1. Ir (space group Fm-3m, cubic), Ru on one Ir site paired with O displaced from the center of a second, vacant Ir site, 108-site supercell: PBEsol on rescaled r2SCAN geometries (remark: not checked against measurements; may include binding to the vacancy beside O; only an order of magnitude, with no vibrational entropy) base-10 logarithm of the mass-action constant for pair formation at 100 °C (dilute solution, concentrations per host atom) 3.7, base-10 logarithm of the mass-action constant for pair formation at 400 °C (dilute solution, concentrations per host atom) 2.3
2. Rh (space group Fm-3m, cubic), C-F pair, with C interstitial and F substituting off-center for Rh,, 108-site supercell: RPBE on rescaled r2SCAN geometries (remark: not checked against measurements; may include binding to the vacancy beside F; only an order of magnitude, with no vibrational entropy) base-10 logarithm of the mass-action constant for pair formation at 100 °C (dilute solution, concentrations per host atom) 5.3, base-10 logarithm of the mass-action constant for pair formation at 400 °C (dilute solution, concentrations per host atom) 3.2
3. Ru (space group P63/mmc), C-P pair (interstitial C and P on Ru's site), 96-site supercell: RPBE on rescaled r2SCAN geometries (remark: not checked against measurements; the interaction reaches far, so further shells and periodic images may matter; only an order of magnitude, with no vibrational entropy) base-10 logarithm of the mass-action constant for pair formation at 100 °C (dilute solution, concentrations per host atom) 5.1, base-10 logarithm of the mass-action constant for pair formation at 400 °C (dilute solution, concentrations per host atom) 3.2
4. Cu (space group Fm-3m), Ni-Cl pair (Ni on Cu's site and Cl on Cu's site), 108-site supercell: PBEsol on rescaled r2SCAN geometries (remark: not checked against measurements; only an order of magnitude, with no vibrational entropy) base-10 logarithm of the mass-action constant for pair formation at 100 °C (dilute solution, concentrations per host atom) 1.8, base-10 logarithm of the mass-action constant for pair formation at 400 °C (dilute solution, concentrations per host atom) 1.7